Calculated properties

formula  symmetry  system  theory  remark  ⁹¹Zr quadrupole coupling constant C_Q [MHz]  ∫(ρ↑ − ρ↓) dV over the atom's Voronoi cell [electrons]
monoclinic ZrO₂  P2₁/c, No. 14  silver-on-zirconium substitution (AgZr), charge 0, spin 1/2, about C1 symmetry, nucleus: Zr with 7 O at 2.05 to 2.29 Å, 2.12 Å from the atom with the most spin  PBEsol on HSE06 geometries  a lower, rearranged state exists  -17.6  -0.007